DFT results

With DFT (LDA), we obtain for Be5Sc (space group P6/mmm) an average volume per atom of 10 A^3/atom. Calculations on TaMoC2 (space group #166) with DFT-PBEsol yield an E_form of -0.3 eV per atom. With DFT-PBE, we obtain for DyNiAs (space group #194) an a of 4.062 Å and a c-axis length of 15.31 Å. With mBJ, we obtain for tetragonal lead titanate (space group #99) (remark: doubtful) an average electron effective mass of 1.02 m_e. With PBE+D3(BJ), we obtain for AlBAs2 (space group #187) a bulk modulus B of 44 GPa. With DFT (LDA), we obtain for AlF3 (space group Pm-3m) (-3% biaxial strain in the (001) plane, other dimensions held) an average electron effective mass of 0.58 m_e. With DFT (LDA), we obtain for NiCu7In4 (space group #164) (at a pressure of 4 GPa) a density of states within about 0.4 eV of the Fermi energy of 0.258 states/eV per atom. With DFT-PBEsol, we obtain for Hf2NbO6 (space group #164) a density of states within about 0.2 eV of the Fermi energy of 0.699 states/eV per atom.